Calculated properties

Ag3Au2Zn2 (Immm) was studied in DFT-r2SCAN, where its volume equals 16.7 Å³ per atom. MgLaGeH (P4/nmm, no. 129) was studied in DFT-r2SCAN, where its quadrupole coupling size (Mg) equals 1.36 MHz, its highest NQR line (Mg) equals 0.409 MHz, its field gradient Vzz (Ge) equals 4.76 ×10²¹ V/m², its field gradient's asymmetry (Ge) equals 0.00, its quadrupole coupling size (Ge) equals 22.6 MHz and its highest NQR line (Ge) equals 3.76 MHz. Ga3Cu2Y3 (Cmcm, no. 63) was studied in DFT-r2SCAN, where its mean Bader charge (Y) equals 1.62 e, its mean Bader charge (Cu) equals -0.87 e and its mean Bader charge (Ga) equals -1.04 e. Na2Te2O5 (C2/c) was studied in r²SCAN shifted to the HSE06 gap, where its refractive index at long wavelengths equals 1.94, its electronic permittivity equals 3.75, its refractive index at 589 nm equals 1.99, its birefringence at long wavelengths equals 0.148, its birefringence at 589 nm equals 0.173 and its Abbe number equals 23.